{"formula": "H₃PO₄-induced Si–O bond scission in Si(CH₃)₃–OH (low-k OSG cluster model) in water", "case": "3 further explicit waters, etchant at 1 mol/L, direct path with no adduct", "xc": "ωB97M-V/SMD//B3LYP-D4", "remark": "this method missed its lab check; a structure keeps a stray imaginary mode", "Gibbs energy of the transition state relative to the separated reactants (Si-O forms and Si-O breaks, 25 °C) [kJ/mol]": 86.1}
{"formula": "Ge-H bond oxidation by aqueous HO₂⁻ (SiGe cluster model Ge(GeH₃)₂(SiH₃)-H)", "case": "3 further explicit waters, etchant at 1 mol/L, one-step oxidation", "xc": "ωB97M-V/C-PCM//B3LYP-D4", "remark": "this method missed its lab check; probably too high, as this functional overestimates saddles with a long O-O bond", "Gibbs free energy of the transition state (Ge–O and H–O formation, Ge–H and O–O cleavage) relative to the separated reactants at 25 °C [kJ/mol]": 134.0}
{"formula": "aqueous-phase Hf–O bond breaking by the OH⁻ anion in hafnium silicate modeled by the HfF₃-OSi(OH)₃ cluster", "case": "3 further explicit waters, etchant at 1 mol/L, hydrolysis", "xc": "LC-ωPBE-D3(BJ)/SMD//B3LYP-D4", "remark": "this method missed its lab check; no saddle was found, so a constrained structure stands in for it; includes the metal's uptake of water; the metal may hold too few waters; forms with a further bridge, which can be much lower, were left out", "free energy barrier to Hf–O bond breaking measured from the isolated reactants at 25 °C [kJ/mol]": -75.6}
{"formula": "the aqueous oxidation of the Ge-H bond of Ge(SiH3)3-H (a cluster model of SiGe) by peracetic acid", "case": "3 further explicit waters, etchant at 1 mol/L, one-step oxidation", "xc": "ωB97M-V/SMD//B3LYP-D4", "remark": "this method missed its lab check; probably too high, as this functional overestimates saddles with a long O-O bond", "Gibbs free energy of the transition state (Ge–O and H–O formation, Ge–H and O–O cleavage) relative to the separated reactants at 25 °C [kJ/mol]": 127.0}
{"formula": "aqueous Ge-Si scission with HF₂⁻ as the etching species (Ge(SiH₃)₂(OH)-SiH₃ cluster for SiGe)", "case": "3 further explicit waters, etchant at 1 mol/L, direct path with no adduct", "xc": "r²SCAN-D4/SMD//B3LYP-D4", "remark": "this method missed its lab check; a structure keeps a stray imaginary mode", "transition-state free energy at 25 °C for germanium–fluorine bond formation, germanium–silicon bond cleavage and 2 hydrogen transfers, referenced to infinitely separated reactants [kJ/mol]": 143.0}
{"formula": "aqueous cleavage of the Ga-O bond of Ga(OH)2(H2O)-OSi(OH)3 (a cluster model of a silicate of Ga) by water", "case": "3 further explicit waters, in pure water, hydrolysis", "xc": "PBE0-D3(BJ)/SMD//B3LYP-D4", "remark": "this method missed its lab check; no saddle was found, so a constrained structure stands in for it; includes the metal's uptake of water; the metal may hold too few waters; forms with a further bridge, which can be much lower, were left out", "free energy barrier to Ga–O bond breaking measured from the isolated reactants at 25 °C [kJ/mol]": 9.1}
{"formula": "wet-chemical step in which aqueous OH⁻ breaks the Si-Cl bond on post-halogen-etch silicon (modeled as the cluster SiH₂(SiH₃)-Cl)", "case": "3 further explicit waters, etchant at 1 mol/L, direct path with no adduct", "xc": "DLPNO-CCSD(T)/CBS//B3LYP-D4 plus ωB97M-V/SMD solvation", "remark": "this method missed its lab check; no saddle was found, so a constrained structure stands in for it; in ωB97M-V/SMD it lies below a neighboring minimum, so is no barrier from that side", "free-energy barrier from the separated reactants for Si–O bond formation and Si–Cl bond cleavage with hydrogen transfer at 25 °C [kJ/mol]": 31.2}
{"formula": "aqueous cleavage of the Sn-O bond of Sn(OH)3-OSi(OH)3 (a cluster model of a silicate of Sn) by water", "case": "3 further explicit waters, in pure water, hydrolysis", "xc": "PBE0-D3(BJ)/SMD//B3LYP-D4", "remark": "this method missed its lab check; no saddle was found, so a constrained structure stands in for it; includes the metal's uptake of water; the metal may hold too few waters; forms with a further bridge, which can be much lower, were left out", "free energy barrier to Sn–O bond breaking measured from the isolated reactants at 25 °C [kJ/mol]": 1.2}
{"formula": "reaction in water in which the HO₂⁻ anion oxidizes the Ge–H bond of the Ge cluster model GeH₂(GeH₃)-H", "case": "3 further explicit waters, etchant at 1 mol/L, one-step oxidation", "xc": "ωB97M-V/SMD//B3LYP-D4", "remark": "this method missed its lab check; probably too high, as this functional overestimates saddles with a long O-O bond", "Gibbs free energy of the transition state (Ge–O and H–O formation, Ge–H and O–O cleavage) relative to the separated reactants at 25 °C [kJ/mol]": 139.9}
{"formula": "the aqueous oxidation of the Si-H bond of Si(SiH3)3-H (a cluster model of silicon) by H2O2 with HF", "case": "3 further explicit waters, etchant at 1 mol/L, its parts already together, one-step oxidation", "xc": "ωB97M-V/SMD//B3LYP-D4", "remark": "this method missed its lab check; probably too high, as this functional overestimates saddles with a long O-O bond", "ΔG(separated reactants → TS) at 25 °C with Si–O/H–O forming, Si–H/O–O breaking and 4 H transferring [kJ/mol]": 163.5}
{"formula": "aqueous cleavage of the Sn-O bond of Sn(CH3)(OH)2-OSn(OH)2CH3 (a cluster model of a tin-oxo resist) by acid hydrolysis with H3O⁺", "case": "3 further explicit waters, etchant at 1 mol/L, hydrolysis", "xc": "ωB97M-V/C-PCM//B3LYP-D4", "remark": "this method missed its lab check; no saddle was found, so a constrained structure stands in for it; includes the metal's uptake of water; the metal may hold too few waters; forms with a further bridge, which can be much lower, were left out", "free energy barrier to Sn–O bond breaking measured from the isolated reactants at 25 °C [kJ/mol]": -8.1}
{"formula": "the aqueous oxidation of the Si-Ge bond of Si(GeH3)(OH)2-GeH3 (a cluster model of SiGe) by H2SO5", "case": "3 further explicit waters, etchant at 1 mol/L, its parts already together, one-step oxidation", "xc": "ωB97M-V/C-PCM//B3LYP-D4", "remark": "this method missed its lab check; a structure keeps a stray imaginary mode", "Gibbs energy of the transition state relative to the separated reactants (Si-O forms, Ge-O forms, Si-Ge breaks, O-O breaks and 2 H transfers, 25 °C) [kJ/mol]": 106.8}